Simulation summary

At the rev-vdW-DF2 level, the reaction Rh(CH2CHCH2)(CO)2* → Rh(CH2CHCH2)(CO)* + CO* on Si-terminated MnP-type RhSi(011) (axes b < a < c) precovered with 7.6 Cl per nm² (1.58 nm² cell) (remark: the layer rearranges into a higher form than its reference, and a lower one may exist) shows a rhodium-carbon distance in the activated complex (bond being broken) of 2.58 Å, an abs(ν_imag) at the TS, rigid slab of 94 cm-1, a net QTAIM charge on the adsorbate in the transition state of -0.63 e and a zero-point energy correction to the forward activation energy of -0.05 eV.
At the rev-vdW-DF2 level, the acetylacetonate complex Rh(acac)(CO)2* splitting into Rh(acac)(CO)* and CO* on Rh(211) precovered to 7.9 O per nm² (1.78 nm² cell, acac: acetylacetonate) shows a rhodium-carbon distance in the activated complex (bond being broken) of 2.88 Å, an abs(ν_imag) at the TS, rigid slab of 60 cm-1, a net QTAIM charge on the adsorbate in the transition state of -0.07 e and a zero-point energy correction to the forward activation energy of -0.09 eV.